Computed values

ErS₂ (P4/nmm) by HSE06 hybrid DFT -> magnetization M 1.00 μ_B/atom